Computed values

According to HSEsol, the (0 1 0) surface of BeS2Zn (Pmc21) (6.3 Å thick) has an electron affinity of 2.5 eV.
At the HSE06 level, the (10-11) surface of Eu2O2S (P-3m1) (5.9 Å thick) (remark: doubtful) shows an electron affinity of 1.7 eV.
According to PBEsol, the (1 0 0) surface of GaInNa2Se4 (I-4) (13.4 Å thick) has an electron affinity of 4.3 eV.
At the LDA level, a two-dimensional (2D) nanosheet of PtS2 (platinum disulfide) (Pbca) (3-layer) shows an electron affinity of 4.4 eV.